{"compound": "ZrVI6", "space_group": "No. 162", "method": "HSE06+D3(BJ)", "remark": "not the ground state", "computed width of the largest electronic gap close to EF [eV]": 1.555, "computed HOMO-LUMO gap [eV]": 1.555, "maximum atom-resolved spin moment [Bohr magnetons]": 2.709}
{"compound": "B3P2N", "space_group": "Cmcm", "method": "r²SCAN+rVV10", "volume [Å³ per atom]": 13.5}
{"compound": "ordered In0.5Ga0.5N", "space_group": "No. 38", "system": "neutral Ga-site vacancy (site 1 of 2), 32-atom cell, μi = μi(pure element)", "method": "HSE06", "E_f [eV]": 7.29}
{"compound": "YFe2GeP", "space_group": "No. 107", "method": "PBEsol+DMFT", "largest persistent d-electron local moment in the paramagnet [Bohr magnetons]": 0.241, "max. d-shell μ_inst [Bohr magnetons]": 1.694}
{"compound": "Sr2Ga2Ge", "space_group": "No. 12", "method": "PET-MAD-S 1.6 (machine-learned potential)", "ΔHf [eV per atom]": -0.59}
{"compound": "TiTaAl", "system": "(10-10)-oriented slab, ~8 Å thick, outermost Al replaced by In", "method": "PBEsol", "computed bandgap [eV]": 0.00}
{"compound": "Zr4GeC2S", "space_group": "No. 187", "method": "PBEsol", "frequency of the lowest Γ-point optical mode (negative values denote imaginary frequencies) [cm^-1]": 93.49}
{"compound": "Ca2AuBi", "space_group": "No. 225", "system": "(1 1 0) surface plane, film thickness 5.3 Å", "method": "HSE12", "computed direct gap Eg,dir [eV]": 0.862}
{"compound": "Tl2CrF6", "space_group": "No. 164", "method": "HSE06", "maximum atom-resolved spin moment [Bohr magnetons]": 2.027}
{"compound": "orthorhombic PZO", "system": "Sn on the Pb site (8-fold site), 1/8 substitution", "method": "r²SCAN", "substitutional energy [eV]": 0.33}
{"compound": "Si4C", "space_group": "No. 166", "system": "(11-20) surface plane, film thickness 7.0 Å", "method": "r²SCAN", "remark": "doubtful", "D(E) averaged from about 0.2 eV below to about 0.2 eV above EF [states/eV per atom]": 0.336}
{"compound": "marcasite-type ruthenium dinitride", "system": "vanadium on the Ru site, 1/8 substitution", "method": "HSE06", "D(E) averaged from about 0.4 eV below to about 0.4 eV above EF [states/eV per atom]": 0.240, "near-EF spin polarization [%]": 3.27, "net spin magnetic moment per cell [Bohr magnetons]": 0.750, "maximum atom-resolved spin moment [Bohr magnetons]": 1.018}
{"compound": "TiTaNbIr", "space_group": "No. 216", "system": "(1 1 0) surface plane, film thickness 11.2 Å", "method": "LDA", "remark": "doubtful: it includes the strain energy of another functional's geometry", "surface energy σ [J/m²]": 2.99}
{"compound": "PtS2 (platinum(IV) sulfide)", "space_group": "No. 166", "system": "2D form, 2-layer", "method": "GW (G₀W₀@r²SCAN)", "computed direct gap Eg,dir [eV]": 2.677}
{"compound": "InGa4P2Sb3", "space_group": "No. 160", "system": "(11-20) surface plane, film thickness 8.4 Å", "method": "LDA", "remark": "doubtful: it includes the strain energy of another functional's geometry", "surface energy σ [J/m²]": 0.63}
{"compound": "D019 WCo3", "space_group": "No. 194", "system": "Ge on the W site, 1/6 substitution", "method": "PBEsol", "D(E) averaged from about 0.4 eV below to about 0.4 eV above EF [states/eV per atom]": 0.956, "near-EF spin polarization [%]": -1.23, "maximum atom-resolved spin moment [Bohr magnetons]": 0.073}